According to r2SCAN meta-GGA, Au replacing Pd in tetragonal Pd<sub>2</sub>AgSn [P4/mmm, #123] (substitution level 1/16) (remark: doubtful: it relaxed to a cell whose proportions differ from the given one's by over 8%) has a density of states N(E) averaged over approximately E<sub>F</sub> ± 0.4 eV of 0.418 states/eV per atom.
At the r2SCAN meta-GGA level, Nb substituting for Sc in ScZrRuIr [F-43m] (1 in 8) shows a density of states N(E) averaged over approximately E<sub>F</sub> ± 0.4 eV of 0.547 states/eV per atom.
At the HSE06 hybrid DFT level, a neutral In vacancy in TmNi4In [F-43m] (24-atom cell) (remark: doubtful) shows a density of states N(E) averaged over approximately E<sub>F</sub> ± 0.4 eV of 0.454 states/eV per atom and a total magnetization of the cell of 13.19 Bohr magnetons.
According to optPBE-vdW, Ti3Au5 [P4/mmm] has a density of states N(E) averaged over approximately E<sub>F</sub> ± 0.4 eV of 0.923 states/eV per atom, a spin polarisation near the Fermi level of 15.36 % and a maximum local spin moment of 0.384 Bohr magnetons.
At the HISS level, Ni replacing Si (10-fold site) in orthorhombic RuIr<sub>3</sub>Si<sub>2</sub> [Pmc2<sub>1</sub>, #26] (with 25% nickel) shows a density of states N(E) averaged over approximately E<sub>F</sub> ± 0.4 eV of 0.439 states/eV per atom.
According to HSE06 hybrid DFT, orthorhombic LaAg<sub>2</sub>Al<sub>2</sub> [Cmme, #67] has a density of states N(E) averaged over approximately E<sub>F</sub> ± 0.4 eV of 0.482 states/eV per atom.
According to HSEsol, a neutral Mo vacancy in orthorhombic TiMoPd<sub>6</sub> [Pmm2, #25] (simulation box of 32 atoms) has a density of states N(E) averaged over approximately E<sub>F</sub> ± 0.4 eV of 0.455 states/eV per atom.
At the OFR2 level, monoclinic WPO<sub>5</sub> [C2/c, #15] shows a density of states N(E) averaged over approximately E<sub>F</sub> ± 0.4 eV of 0.408 states/eV per atom.
At the SG4 level, rhombohedral Ag<sub>2</sub>TcI<sub>6</sub> [R-3, #148] shows a density of states N(E) averaged over approximately E<sub>F</sub> ± 0.4 eV of 0.848 states/eV per atom.
At the DFT-LDA level, W replacing Sc in tetragonal Y<sub>2</sub>Sc<sub>2</sub>In<sub>2</sub>O [I4/mmm, #139] (with 25% tungsten) (remark: doubtful: the average over energy may be far from the value at the Fermi level itself, and can even change the other way) shows a density of states N(E) averaged over approximately E<sub>F</sub> ± 0.4 eV of 0.654 states/eV per atom.
At the MS1 level, neutral interstitial N in trigonal ZrNb<sub>2</sub>MoN<sub>4</sub> [P3m1, #156] (simulation box of 32 atoms) shows a density of states N(E) averaged over approximately E<sub>F</sub> ± 0.4 eV of 0.307 states/eV per atom.
At the vdW-DF-C09 level, Rb replacing Ba (12-fold site) in rhombohedral Ba<sub>2</sub>CaAu [R3m, #160] (with 7.14% rubidium) shows a density of states N(E) averaged over approximately E<sub>F</sub> ± 0.4 eV of 0.862 states/eV per atom.
At the SG4 level, orthorhombic Sr<sub>4</sub>SiGe<sub>3</sub> [Pmm2, #25] shows a density of states N(E) averaged over approximately E<sub>F</sub> ± 0.4 eV of 0.428 states/eV per atom.
At the r2SCAN meta-GGA level, tetragonal Pd4CuGaAs [P4/mmm] shows a density of states N(E) averaged over approximately E<sub>F</sub> ± 0.4 eV of 0.404 states/eV per atom.
According to EV93, orthorhombic CsUAgSe<sub>3</sub> [Cmcm, #63] has a density of states N(E) averaged over approximately E<sub>F</sub> ± 0.4 eV of 0.606 states/eV per atom, a spin polarisation near the Fermi level of 99.96 % and a maximum local spin moment of 2.135 Bohr magnetons.
According to DFT (PBEsol), Zr substituting for Ti in HfTiInN [P-3m1] (1 in 8) has a density of states N(E) averaged over approximately E<sub>F</sub> ± 0.4 eV of 0.429 states/eV per atom.
According to r2SCAN+rVV10, Sb replacing Bi in tetragonal La<sub>5</sub>Cu<sub>2</sub>Bi [I4/mcm, #140] (substitution level 1/4) has a density of states N(E) averaged over approximately E<sub>F</sub> ± 0.4 eV of 1.104 states/eV per atom.
According to r2SCAN meta-GGA, Gd replacing La in orthorhombic La<sub>2</sub>Cu<sub>2</sub>O<sub>5</sub> [Pbam, #55] (substitution level 1/8) (remark: doubtful: the cells may be in different spin or electronic states, so their differences needn't come from the stated change) has a density of states N(E) averaged over approximately E<sub>F</sub> ± 0.4 eV of 0.170 states/eV per atom.
According to r2SCAN meta-GGA, orthorhombic Ca<sub>2</sub>Pd<sub>2</sub>Al<sub>4</sub>SiGe [Amm2, #38] has a density of states N(E) averaged over approximately E<sub>F</sub> ± 0.4 eV of 0.240 states/eV per atom, a Voigt–Reuss–Hill shear modulus of 52.68 GPa, a Hill Young's modulus E<sub>H</sub> of 132.1 GPa, a formation energy referenced to the I4mm phases of CaPdAl<sub>2</sub>Ge and CaPdAl<sub>2</sub>Si of 0.354 meV/atom, a Poisson's ratio ν<sub>H</sub> in the Hill approximation of 0.254 and a longitudinal sound speed in the polycrystalline material of 5.991 km s⁻¹.
At the rVV10 level, Pt substituting for Nb in 2H-NbSe2 [P63/mmc] (1 in 8) (remark: doubtful: the average over energy may be far from the value at the Fermi level itself, and can even change the other way) shows a density of states N(E) averaged over approximately E<sub>F</sub> ± 0.4 eV of 0.521 states/eV per atom.
At the HSE06 hybrid DFT level, Sb replacing Si (site 2 of 3) in cubic Fe<sub>11</sub>Si<sub>5</sub> [Pm-3m, #221] (with 20% antimony) shows a density of states N(E) averaged over approximately E<sub>F</sub> ± 0.4 eV of 0.401 states/eV per atom, a spin polarisation near the Fermi level of -46.52 %, a total magnetization of the cell of 28.2 Bohr magnetons and a maximum local spin moment of 3.101 Bohr magnetons.
At the rev-vdW-DF2 level, neutral interstitial La in monoclinic La<sub>6</sub>GeBi<sub>2</sub>Te<sub>3</sub> [C2/m, #12] (simulation box of 36 atoms) shows a density of states N(E) averaged over approximately E<sub>F</sub> ± 0.4 eV of 0.443 states/eV per atom.
According to DFT (PBEsol), monoclinic Ti<sub>4</sub>V<sub>2</sub>PdAu [Pm, #6] has a density of states N(E) averaged over approximately E<sub>F</sub> ± 0.4 eV of 0.998 states/eV per atom and a formation energy referenced to the Ama2 phases of Ti<sub>2</sub>VAu and Ti<sub>2</sub>VPd of 0.248 meV/atom.
At the r2SCAN meta-GGA level, a neutral Se interstitial in Pt5Se7Te3 [Cm] (45-atom cell) shows a density of states N(E) averaged over approximately E<sub>F</sub> ± 0.4 eV of 0.285 states/eV per atom.